| Formula | Symmetry | Theory | Result |
|---|---|---|---|
| tetragonal Zr₄Mg₃N₇ | I4/mmm | r2SCAN+rVV10 | shear modulus 164 GPa; Young's modulus 396 GPa |
| Ni2RhIr2 | C2/m | r²SCAN | shear modulus 136 GPa; Young's modulus 352 GPa |
| Cs2MgTiSi2 | P-4m2 | r²SCAN | net moment 0.00 μB per atom |
| AgCuHgZnBr6 | C2 | DD-r2SCANH with spin-orbit coupling | excess of the least direct gap over the band gap by DD-r2SCANH 0.11 eV |